Simulation summary

the homogeneous gas reaction WOCl4 + SiF2 → WO(SiClF2)Cl3 (bond insertion) was studied in ωB97M-V//ωB97X-D3(BJ) (remark: this method missed its lab check on transition metals' reaction enthalpies), where its reaction enthalpy at 298 K equals -156.1 kJ/mol, its Gibbs energy of reaction at 100 °C and 1 bar equals -94.1 kJ/mol, its Gibbs energy of reaction at 200 °C and 1 bar equals -76.8 kJ/mol, its Gibbs energy of reaction at 300 °C and 1 bar equals -59.7 kJ/mol and its Gibbs energy of reaction at 400 °C and 1 bar equals -42.6 kJ/mol.
A surface Al atom (bonded to 3 O, and to O of the adsorbate; 0.6 Å below the adsorbate-free surface's top heavy atom) beside reacted H2O (split into OH (on Al) and H (on O)) on bare a-Al2O3 surface (adsorption density 0.90 nm⁻²) was studied in r2SCAN ΔSCF on r2SCAN+rVV10 geometries (remark: one small patch, and a learned potential made the glass; its calibration, in a metal, may not carry over; other products may be lower), where its core-level Al 2p3/2 binding energy (from the vacuum level of the adsorbate-free surface, calibrated to one measured line) equals 80.17 eV.
An O atom (bonded to 2 In and 2 Ga; 3.30 Å from the defect) at an O vacancy (charge +2; the missing O was bonded to 2 In and 1 Zn; nearest metals Zn at 2.0 Å, In at 2.0 Å, In at 2.6 Å, Ga at 3.1 Å and Ga at 3.2 Å) in amorphous InGaZnO4 (cooled at 270 K/ps) was studied in LAK on r2SCAN geometries (remark: such values missed their lab check; a learned potential made the glass), where its quadrupole coupling C_Q of ¹⁷O equals 3.22 MHz.
a pair of neutral Al and Hg atoms in vacuum (lowest electronic state found, head-on collision, vs. center-of-mass energy) was studied in scalar-relativistic PBE0 (remark: not checked against measurements), where its distance of closest approach (at 1000 eV) equals 0.571 Å and its distance of closest approach (at 3000 eV) equals 0.3975 Å.
Within ωB97M-V/C-PCM//B3LYP-D4, HF-induced splitting of Si(OH)2F-OSiH3 (SiO2 model cluster) at its Si–O bond with H3O⁺ as co-reactant under aqueous conditions (associative reaction path, 1 M etchant as a preformed complex, 3 added explicit waters) (remark: this method missed its lab check) is found to have a Gibbs energy barrier at 25 °C (largest rise from the reactants or any minimum reached first) of 68.8 kJ/mol and a log10 of the Eyring rate per bond in s⁻¹ (25 °C, 1 mol/L of preassociated etchant) of 0.7.
Si-site Ni at the Σ11 symmetric tilt grain boundary with (113) boundary plane and [1-10] tilt axis in fluorite NiSi2 (boundary-plane supercell of 0.72 nm² containing one antisite atom) was studied in RPBE (remark: not checked against measurements), where its segregation energy from a substitutional site in bulk NiSi2 (negative if bound) (most stable site) equals -0.01 eV.
An inhibitor layer of isopropanol (bound by iPrOH → C3H7O* + ½ H2) on bare Mo(110) (1.54 nm² cell) was studied in r2SCAN+rVV10 (remark: this method missed its lab check on layers' densities and losses; the full layer's count is a toss-up), where its saturation coverage (until sites run out or further molecules gain over 1.3 eV less than the first) equals 4.6 molecules per nm².
Within one-shot HSE06 on r2SCAN+rVV10 orbitals and geometries, a vacuum-separated ZrO2 (110) slab containing 8 cation planes and constructed from the non-centrosymmetric orthorhombic structure (space group Pca2_1) (polar axis: c, adsorbed HCl: 1 per face, cell area: 37 Å²) (remark: not checked against measurements; sensitive to the arrangement of H) is found to have a change in ionisation energy from the bare film (from the bulk band edge, mean of both faces) of 1.94 eV.
Within scalar-relativistic MP2, a pair of neutral Ga and Tc atoms in vacuum (state: lowest found, energy reference: free atoms) (remark: not checked against measurements) is found to have an interaction energy (0.7 Å apart) of 603.9 eV, an interaction energy (0.8 Å apart) of 358.7 eV, an interaction energy (0.9 Å apart) of 222.7 eV, an interaction energy (1 Å apart) of 140.8 eV, an interaction energy (1.1 Å apart) of 89.52 eV and an interaction energy (1.2 Å apart) of 57.20 eV.
Ge replacing N in GaN (gallium nitride) (overall spin moment 2 μB when the defect charge is +3, 3 μB when it is +2) was studied in HSE06 (remark: one charge is never the lowest (negative U); the same atoms are lower as another defect; the spin is unsure; a lower electronic state was found; the carrier changes its orbital on the way; one vibration describes it poorly; from an extrapolated curve; such barriers missed their lab check, and real ones can be far lower), where its classical capture barrier from the configuration-coordinate curves (electron capture at charge +3) equals 0.18 eV.
Within ωB97X-D3(BJ), gaseous Co(CO)3(NO)⁺ (doublet, cation of: tricarbonyl(nitrosyl)cobalt) is found to have a highest Hirshfeld spin population on one carbonyl ligand of 0.03 and a Hirshfeld spin population on the nitrosyl ligand of -0.76.
H in an interstitial site of the Σ3 (112)[1-10] symmetrical tilt boundary in CsCl-structured IrAl (1 solute atom per 0.88 nm²) was studied in RPBE (remark: not checked against measurements), where its segregation energy from an interstitial site in bulk IrAl (negative if bound) (most stable site) equals -0.93 eV.